Calculated properties

| Crystal | Symmetry | System | Theory | Remark | Result |
|---|---|---|---|---|---|
| amorphous gallium zinc oxide with an atomic Ga:Zn ratio of 5:1 | - | O atom (bonded to 2 Ga and 1 Zn; 3.83 Å from the defect) at an O vacancy (charge 0; the missing O was bonded to 2 Ga and 1 Zn; nearest metals Zn at 1.6 Å, Ga at 1.7 Å, Ga at 1.7 Å, Ga at 3.2 Å and Ga at 3.7 Å) | r2SCAN | such values missed their lab check; a learned potential made the glass | quadrupole coupling C_Q of ¹⁷O 5.41 MHz; field-gradient asymmetry η 0.39 |
| HfC | No. 225 | B bound to the C vacancy, B coordinated by 6 Hf, vacancy formation energy included, B from B2H6 releasing H2, removed C referenced to elemental C | PBEsol on rescaled r²SCAN geometries | not checked against measurements | solution energy (without zero-point energy) 1.29 eV; solution energy (with zero-point energy from r2SCAN) 0.96 eV |
| uncoated beta-Mo2N(001) | - | ordered monolayer of the carboxylic acid C5H10O2 (R-COOH → RCOO* + ½ H2, R = butyl) | r²SCAN+rVV10 on rev-vdW-DF2 geometries | this kind of calculation missed its lab check; r2SCAN+rVV10's magnetism here may be an artefact | packing density with the lowest energy per molecule (out of 3.69 and 5.54) 3.69 molecules/nm² |
| polar Pca2_1 ZrO2(001) slab between the (110) faces of two tungsten electrodes shorted together | - | 8 cation planes thick, bcc W strained to fit the film, abrupt single-domain model, polarization counted from cubic fluorite, with 1/2 O removed and 1/2 F added for each outermost cation at its top interface | TASK on r²SCAN+rVV10 geometries | not checked against measurements; such voltages were far off in lab checks, mostly with the wrong sign | built-in voltage (top electron barrier minus bottom, at zero displacement field) -0.27 V |
| Mo(CH3C(O)CHC(CH2)O)(acac) adsorbed on Mo(111) | - | acac: acetylacetonate | r²SCAN+rVV10//rev-vdW-DF2 | the same calculation in rev-vdW-DF2 missed its lab check | formation energy (against Mo(s), CH4(g), H2O(g) and H2(g)) 6.05 eV |
| t-phase Hf0.5Zr0.5O2 (P42/nmc) with 6.25% Na (cation-site basis) and 4.69% compensating O vacancies (O-site basis) | - | fully relaxed, single Hf15Zr15Na2O61 SQS | PBEsol | the same calculation in r2SCAN+rVV10 missed its lab check; the tetragonal cell is distorted, and is tetragonal only on average | energy relative to the polar Pca21 phase -49.8 meV per formula unit |
| freestanding monolayer h-BN with Hf substituted at the B site | - | - | HSE06 | such sites, shapes and spins missed their lab check | net spin moment (charge -1) 0.0 μB; distance from the Hf atom to its nearest neighbour, N (charge -1) 2.01 Å; Bader charge of the Hf atom (charge -1) 1.14 e |
| amorphous Ga2O3 | - | O atom (neighbours Ga at 1.86 Å (which has 4 O), Ga at 1.87 Å (4 O), Ga at 1.90 Å (4 O)), defect-free, quenched sample 7, 1 eV broadening, energy scale calibrated to ZnO's measured peak | LAK with a full core hole on r²SCAN geometries | such values missed their lab check; a learned potential made the glass | onset of the O K-edge absorption (where the cross-section reaches 0.25 Mb) 533.29 eV; centroid of the O K-edge absorption (over 528 to 548 eV) 538.84 eV; peak energy of the O K-edge absorption (1st of 3 peaks) 535.0 eV; peak energy of the O K-edge absorption (2nd of 3 peaks) 537.0 eV; peak energy of the O K-edge absorption (3rd of 3 peaks) 546.8 eV |
| cubic GaAs | - | pair made of interstitial hydrogen and a copper-for-gallium substitution, spin state with total moment 1 μB for defect charge 0 and 0 μB for defect charge -1 | HSE06 | such values missed their lab check | effective phonon energy (charge 0, along the 0/-1 configuration coordinate) 12 meV; relaxation energy (charge -1, from the geometry of charge 0) 0.09 eV; Huang Rhys factor (charge -1, from the geometry of charge 0) 6.2; effective phonon energy (charge -1, along the 0/-1 configuration coordinate) 14 meV; emission width at 0 K (electron capture at charge 0) 0.10 eV |
| SiH2I adsorbate on Co/Si-terminated CoSi(100) with a preadsorbed iPr-dad density of 0.6 nm⁻² | - | 1.56 nm² cell, iPr-dad: 1,4-diisopropyl-1,4-diazabutadiene | RPBE//rev-vdW-DF2 | the same calculation in rev-vdW-DF2 missed its lab check on clean surfaces; the clean surface's cell may differ in width | change in adsorption energy from the clean surface (positive if weaker) 0.08 eV |
| hydroxylated α-Al2O3(0001) with a bridging OH density of 15.3 nm⁻² | - | band of the antisymmetric Al-O stretch of OH bonded to two Al (one mode per cell) at the reacting site after the step Ru(chd)(CO)3 → Ru(chd)(CO)2* + CO (chd = 1,3-cyclohexadiene), 1.4 nm² per periodic cell | PBEsol | such values missed their lab check in r2SCAN+rVV10; the product may have lower forms; less sure, as it couples to atoms that were held | harmonic wavenumber 568 cm-1 |
| 2H-AlN | - | iron-for-aluminum substitution, charge -1, spin 2, about Cs symmetry, nucleus: Al with 4 N at 1.86 to 1.90 Å, 3.05 Å from the atom with the most spin | PBEsol on HSE06 geometries | not a gapped ground state in this method | quadrupole coupling eQVzz/h of ²⁷Al -2.20 MHz; net spin on the atom (in its Voronoi cell) 0.009 electrons |
| an As dangling bond (backed by two Ga and one As) near the interface of Al2O3 on As-terminated GaAs(001) | - | 1.2 Å into the GaAs from interface 1, the upper As-terminated (001) face of GaAs against Al2O3, total charge 0, reaction: As• + HF → As-F + H | r²SCAN+rVV10 + transition-state theory with a kT/h prefactor | one path at one site in one model; the released atom ends up bonded, not free; an end point may not be fully relaxed; more than one step, with one saddle converged; not checked against measurements | log10 of the zero-point-corrected reverse rate per second (at 125 °C) 1.9; log10 of the zero-point-corrected reverse rate per second (at 400 °C) 6.6 |
| monoclinic HfO2 | No. 14 | pair made of a zirconium-for-hafnium substitution and a titanium-for-hafnium substitution, charge +1, spin 1/2, about C1 symmetry, nucleus: Ti with 7 O at 1.88 to 2.24 Å, part of the defect, 2.06 Å from the atom with the most spin | r²SCAN on HSE06 geometries | not checked against measurements | quadrupole coupling eQVzz/h of ⁴⁷Ti 11.5 MHz |
| (10-10) surface of GaN with one NH2 bonded to each outermost gallium atom and one H to each outermost nitrogen atom | - | etch step *Ga + *NH + HF(g) + HF(g) → *Ga-F + *NH-H + HF(g) (HF splitting its H-F bond over Ga and NH, with a second HF as the proton's relay), A_cell = 0.99 nm² | r²SCAN+rVV10 | other bonds change too; the saddle covers only a later part of the step; the saddle may be that of another motion | Ga-F distance at the transition state (a bond that the reaction forms) 3.99 Å; F-H distance at the transition state (a bond that the reaction forms) 1.41 Å; N-H distance at the transition state (a bond that the reaction forms) 1.03 Å; F-H distance at the transition state (a bond that the reaction breaks, shorter of two) 0.98 Å; F-H distance at the transition state (a bond that the reaction breaks, longer of two) 1.79 Å |
| amorphous indium zinc oxide with an atomic In:Zn ratio of 1:2 | - | O atom (bonded to 5 Zn; 3.34 Å from the defect) at interstitial H (charge +1; as a hydroxyl; nearest metals Zn at 2.3 Å, Zn at 2.4 Å, In at 2.5 Å, Zn at 2.5 Å and Zn at 2.6 Å) | r2SCAN | not checked against measurements; a learned potential made the glass; without the cell's charged background, about 0.2 eV higher per unit of positive charge; with the core hole its sign may differ | initial-state O 1s binding-energy shift (relative to its element's mean in the defect-free film) 0.07 eV; initial-state O 1s binding-energy shift (relative to the same atom without the defect) 0.14 eV |
| first transition state in the aqueous cleavage of the Si-O bond of Si(CH2CH2CF3)(CH3)2-OSiH3 (a cluster model of a silylated oxide or low-k film) by water | - | 3 further explicit waters, in pure water, associative path; at this point: Si-O forms | ωB97M-V/SMD//B3LYP-D4 | - | Si-O Wiberg bond order (bond to the leaving group) 0.49; intrinsic atomic orbital charge on the central Si 1.53 e; intrinsic atomic orbital charge on the leaving O -1.01 e; Si-O Wiberg bond order (forming bond) 0.40 |
| dangling bond of Si3≡Si• type near the Si(001)/HfO2 interface | - | 0.6 Å into the Si from interface 1, the upper (001) face of Si against HfO2, total charge 0, reaction: Si-H + HF → Si-F + H2 | RPBE | one path at one site in one model; not checked against measurements | forward barrier 1.10 eV; reverse barrier 1.55 eV; reaction energy (final less initial state) -0.45 eV |
| W_Mo in free-standing monolayer 2H-MoS2 under 2% biaxial compressive strain | - | - | dielectric-dependent range-separated hybrid r²SCAN | - | most stable charge with Fermi level in mid gap 0.00 e; only stable charge 0.00 e |
| adsorbed In2 cluster on the basal plane of monolayer 1T-HfS2 | - | lowest-energy isomer identified, without surface reaction | r²SCAN+rVV10 | this method missed its lab check | binding energy per atom against isolated adatoms (positive if bound) -0.09 eV; energy to detach one atom as an isolated adatom -0.18 eV; binding energy per atom against free atoms (positive if bound) 2.17 eV |
| Pca2₁ Hf0.5Zr0.5O2:N (3.12% anion-site substitution, 1.56% of O sites vacant for charge compensation) | - | uniform cation-plane-crossing switching path through Pbcm (oxygen crosses), (001) film, ε_biax = -2%, one quasirandom Hf16Zr16O61N2 cell | PBEsol | the same calculation in r2SCAN+rVV10 missed its lab check; real films switch at far lower fields | intrinsic coercive field from the path's steepest slope (forward) 19.9 MV/cm; intrinsic coercive field from the path's steepest slope (backward) 19.2 MV/cm |
| (2×2)-O/Ru(0001) (0.25 ML, hcp hollow) | - | C atom (bonded to O and 2 C; one of 2 alike) of intact adsorbed 2,2,6,6-tetramethyl-3,5-heptanedione (enol), areal coverage of 0.57 per square nanometer | RPBE ΔSCF on r²SCAN+rVV10 geometries | its lab check passed, but had no case like this | core-level C 1s binding energy (from the Fermi level, calibrated to one measured line) 285.49 eV |
| InAlP2:S (space group P-4m2) with S substituting 6.25% of P, [S_P] = 1.4×10²¹ cm⁻³ | - | neutral dopants arranged periodically in an ordered alloy, fixed undoped r2SCAN cell, without spin-orbit interaction | r2SCAN | the same calculation in HSE06 missed its lab check | calculated change in the band gap on doping (between the host-like band edges) 0.030 eV |
| hydroxylated α-cristobalite SiO2(101) (single silanols, 4.9 OH/nm²) | - | reaction O-BCl2* + N2H4 → O-BCl(NHNH2)* + HCl (co-reactant's ligand exchange; following O-H* + BCl3 → O-BCl2* + HCl; the grafted B is bonded to one O of the surface), A_cell = 1.63 nm² | HSE06-D3(BJ)//r²SCAN+rVV10 with a ωB97M-V cluster correction | r2SCAN+rVV10 missed its lab check on barriers; the saddle covers only part of the step | activation barrier (from the adsorbed state) 0.96 eV; transition-state energy (relative to the separated reactants) -0.78 eV; overall barrier (largest rise from any state to a later one, desorption included) 1.34 eV |
| 4H-SiC | - | gold-for-silicon substitution, 4H polytype, charge -2, spin 1/2, on the hexagonal site of Si, about Cs symmetry, nucleus: Si with 4 C at 1.80 to 1.91 Å, 3.07 Å from the atom with the most spin, mean of 2 alike | HSE06 | the isotropic part lacks core polarization | isotropic ²⁹Si hyperfine coupling a -12.8 MHz; axial ²⁹Si hyperfine coupling b (A∥ = a + 2b) -0.62 MHz |
| amorphous Ga-Zn oxide (Ga:Zn = 2:1) | - | O atom (bonded to 3 Ga and 1 Zn; to 2 Ga and 1 Zn without the defect; 3.47 Å from the defect) at interstitial H (charge -1; as a hydroxyl; nearest metals Zn at 2.4 Å, Ga at 2.4 Å, Ga at 2.4 Å, Zn at 2.5 Å and Ga at 2.6 Å) | HSE06 on r²SCAN geometries | such values missed their lab check; a learned potential made the glass; metals trap two of the electrons; includes a lasting rearrangement of the glass | quadrupole coupling C_Q of ¹⁷O -1.85 MHz |
| (Zn, Hf) co-doped layered hexagonal AlN with 8.33% Zn and 8.33% Hf on the cation sites, layers held flat | - | pinned to the wurtzite polymorph's (0001) surface mesh, biaxial in-plane strain of +1%, cation disorder from a single Al40Zn4Hf4N48 SQS | PBEsol | not checked against measurements | lattice constant a 3.201 Å; lattice constant c 4.465 Å |
| amorphous In-Ga-Zn oxide (In:Ga:Zn = 1:3:6) | - | Zn atom (bonded to 4 O; 3.70 Å from the defect) at an O vacancy (charge +2; the missing O was bonded to 4 Zn; nearest metals Zn at 2.4 Å, Zn at 2.8 Å, Zn at 3.0 Å, Zn at 3.1 Å and Ga at 3.6 Å) | r2SCAN | not checked against measurements; a learned potential made the glass; includes a lasting rearrangement of the glass; without the cell's charged background, about 0.2 eV higher per unit of positive charge; with the core hole its sign may differ | initial-state Zn 1s binding-energy shift (relative to its element's mean in the defect-free film) 0.13 eV; initial-state Zn 1s binding-energy shift (relative to the same atom without the defect) 0.13 eV |
| cubic Y2O3 | - | yttrium vacancy defect, 6-coordinate Y site, mean Y–O bond length 2.28 Å, spin-only moments 2 μB (charge +1) and 1 μB (charge 0) | HSE06 | - | mass-weighted displacement ΔQ between the charge states (+1/0) 2.67 amu^½ Å; largest displacement of an atom between the charge states (+1/0) 0.18 Å |
| m-ZrO2 | - | pair made of interstitial hydrogen and a tantalum-for-zirconium substitution, charge +1, spin 1/2, about C1 symmetry, nucleus: Zr with 7 O at 2.05 to 2.28 Å, 3.43 Å from the atom with the most spin | HSE06 | hardly checked against measurements for such a metal; this charge is never the stable one; the isotropic part is numerically unsure by about 3 MHz; the isotropic part lacks core polarization | isotropic ⁹¹Zr hyperfine coupling a -4.45 MHz |
| RhAl (CsCl prototype), Σ5 (310)[001] symmetric tilt GB, Nb on Rh site | - | 0.84 nm² per solute atom | RPBE | not checked against measurements | Rice-Wang change in the work of separation per solute atom (negative if embrittling) (solute left where the cleavage finds it) 1.13 eV |
| Ir single adatom on one-layer WS2, 3% biaxial stretch | - | - | r²SCAN+rVV10 | this method missed its lab check on metal adatoms | adsorption energy from the free atom (negative if bound) -2.976 eV |